At the r2SCAN on HSE06 geometries level, Sr_Hf–v_O in hafnium zirconium oxide HfZrO4 (Pc) (polar orthorhombic phase, Hf and Zr in alternate (001) planes, charge -1, spin 1/2, on the O site with 2 Hf and 1 Zr at a mean 2.11 Å, about C1 symmetry, nucleus: O with 2 Hf at 2.04 to 2.26 Å and 2 Zr at 2.15 to 2.27 Å, 5.48 Å from the atom with the most spin) shows a ¹⁷O nuclear quadrupole coupling e²Qq/h of -1.00 MHz and a Voronoi spin population of the atom of 0.010 electrons.
At the HSE06 level, Ge_Al–Hf_Al in alpha-Al2O3 (R-3c) (charge -1, spin 1/2, about C3 symmetry, nucleus: O with 4 Al at 1.81 to 2.02 Å, 4.2 Å from the atom with the most spin, mean of 3 alike) (remark: the sign means little, as η is near 1) shows a ¹⁷O nuclear quadrupole coupling e²Qq/h of 2.17 MHz and an asymmetry parameter of the electric-field-gradient (EFG) tensor of 0.99.
At the PBEsol on HSE06 geometries level, Al_Si–H_i in zircon (O4SiZr) (charge -1, spin 1/2, about C1 symmetry, nucleus: O with 1 Si at 1.61 Å and 2 Zr at 2.21 to 2.22 Å, 2.22 Å from the atom with the most spin) (remark: this charge is never the stable one; the sign means little, as η is near 1) shows a ¹⁷O nuclear quadrupole coupling e²Qq/h of -2.37 MHz.
According to r2SCAN on HSE06 geometries, N_O–Y_Zr in monoclinic O2Zr (P2_1/c) (charge +3, spin 1/2, on the O site with 3 Zr at a mean 2.09 Å, about C1 symmetry, nucleus: O with 1 N at 1.36 Å and 3 Zr at 2.26 to 2.41 Å, 1.36 Å from the atom with the most spin) has a ¹⁷O nuclear quadrupole coupling e²Qq/h of -12.2 MHz and a Voronoi spin population of the atom of 0.118 electrons.
According to HSE06, Sc_Hf–Ta_Hf in monoclinic HfO2 (P2_1/c) (charge -1, spin 1/2, about C1 symmetry, nucleus: O with 1 Ta at 2.02 Å and 2 Hf at 2.07 to 2.12 Å, 2.02 Å from the atom with the most spin) (remark: the sign means little, as η is near 1) has a ¹⁷O nuclear quadrupole coupling e²Qq/h of -1.59 MHz and an asymmetry parameter of the electric-field-gradient (EFG) tensor of 0.90.
At the r2SCAN on HSE06 geometries level, Mo_Sn in rutile O2Sn (charge 0, spin 1, about C2h symmetry, nucleus: O with 1 Mo at 2.01 Å and 2 Sn at 2.09 Å, 2.01 Å from the atom with the most spin, mean of 2 alike) shows a ¹⁷O nuclear quadrupole coupling e²Qq/h of 4.01 MHz and a Voronoi spin population of the atom of 0.017 electrons.
According to r2SCAN on HSE06 geometries, N_O–H_i in rock-salt MgO (charge +1, spin 1/2, about Cs symmetry, nucleus: O with 6 Mg at 2.05 to 2.12 Å, 2.99 Å from the atom with the most spin, mean of 2 alike) has a ¹⁷O nuclear quadrupole coupling e²Qq/h of -0.24 MHz and a Voronoi spin population of the atom of 0.013 electrons.
At the PBEsol on HSE06 geometries level, Hf_Y–H_i in cubic O3Y2 (charge -1, spin 1/2, on the Y site with 6 O at a mean 2.28 Å, about C1 symmetry, nucleus: O with 4 Y at 2.21 to 2.30 Å, 2.25 Å from the atom with the most spin) (remark: the sign means little, as η is near 1) shows a ¹⁷O nuclear quadrupole coupling e²Qq/h of -0.87 MHz.
According to r2SCAN on HSE06 geometries, Mg_Si–Sn_Si in α-quartz O2Si (charge -1, spin 1/2, about C1 symmetry, nucleus: O with 2 Si at 1.61 to 1.63 Å, 4.64 Å from the atom with the most spin) (remark: HSE06, which gave the structure, may spread the hole too far) has a ¹⁷O nuclear quadrupole coupling e²Qq/h of -4.96 MHz and a Voronoi spin population of the atom of 0.026 electrons.
According to r2SCAN on HSE06 geometries, Ga_Ti–v_O in rutile O2Ti (charge +2, spin 1/2, about C1 symmetry, nucleus: O with 3 Ti at 1.90 to 2.01 Å, 2.77 Å from the atom with the most spin, mean of 2 alike) has a ¹⁷O nuclear quadrupole coupling e²Qq/h of 1.46 MHz and a Voronoi spin population of the atom of 0.028 electrons.
At the r2SCAN on HSE06 geometries level, Sc_Si–O_i in 4H-CSi (4H polytype, charge +1, spin 1, on the quasi-cubic site of Si, about C1 symmetry, nucleus: O with 1 C at 1.37 Å, 1 Si at 1.68 Å and 1 Sc at 2.03 Å, part of the defect, 1.37 Å from the atom with the most spin) (remark: the ground state is unsure) shows a ¹⁷O nuclear quadrupole coupling e²Qq/h of 8.44 MHz and a Voronoi spin population of the atom of 0.090 electrons.
At the r2SCAN on HSE06 geometries level, In_Ga–O_i in monoclinic Ga2O3 (charge -1, spin 1/2, on the Ga site with 6 O at a mean 2.00 Å, about C1 symmetry, nucleus: O with 2 Ga at 1.85 to 1.86 Å and 1 In at 2.11 Å, 2.16 Å from the atom with the most spin) (remark: this charge is never the stable one) shows a ¹⁷O nuclear quadrupole coupling e²Qq/h of -2.16 MHz and a Voronoi spin population of the atom of 0.204 electrons.
According to PBEsol on HSE06 geometries, Y_Hf–v_O in hafnon (HfO4Si) (charge 0, spin 1/2, about Cs symmetry, nucleus: O with 1 Si at 1.63 Å and 2 Hf at 2.11 to 2.31 Å, 3.29 Å from the atom with the most spin, mean of 2 alike) (remark: this charge is never the stable one; the sign means little, as η is near 1) has a ¹⁷O nuclear quadrupole coupling e²Qq/h of -2.72 MHz.
According to r2SCAN on HSE06 geometries, Rh_Ge in rutile GeO2 (P4_2/mnm) (charge 0, spin 1/2, about D2h symmetry, nucleus: O with 3 Ge at 1.87 to 1.92 Å, 3.46 Å from the atom with the most spin, mean of 4 alike) has a ¹⁷O nuclear quadrupole coupling e²Qq/h of 7.77 MHz and a Voronoi spin population of the atom of 0.002 electrons.
According to r2SCAN on HSE06 geometries, O on N's site next to a vacancy of B in BN (F-43m) (charge +1, spin 3/2, about C3v symmetry, nucleus: O with 3 B at 1.55 Å, part of the defect, 2.81 Å from the atom with the most spin) (remark: a state with opposed spins is lower; not HSE06's ground state) has a ¹⁷O nuclear quadrupole coupling e²Qq/h of 6.08 MHz and a Voronoi spin population of the atom of 0.064 electrons.
At the r2SCAN on HSE06 geometries level, N_O–v_La in hexagonal La2O3 (charge -3, spin 1/2, on the O site with 6 La at a mean 2.73 Å, about C1 symmetry, nucleus: O with 4 La at 2.35 to 2.46 Å, 4.32 Å from the atom with the most spin) shows a ¹⁷O nuclear quadrupole coupling e²Qq/h of -0.51 MHz and a Voronoi spin population of the atom of 0.004 electrons.